{"formula": "amorphous SiOₓ with x = 1.75 (modelled as Si40O70)", "case": "reaction Si-Si + HBr → Si-Br + H-Si of one molecule with one Si-Si bond, at one 2.3 Å bond picked for a low product, with the attacked Si bonded to 3 O and 1 Si, and the leaving Si to 3 O and 1 Si at angles of 110°, 110° and 111° to the bond", "xc": "r²SCAN on r²SCAN+rVV10 geometries", "remark": "the same calculation in r2SCAN+rVV10 missed its lab check on reaction energies; the glass is a bond-switching model", "energy of reaction from the separated gas molecule and glass, negative when energetically favored [eV]": -0.45}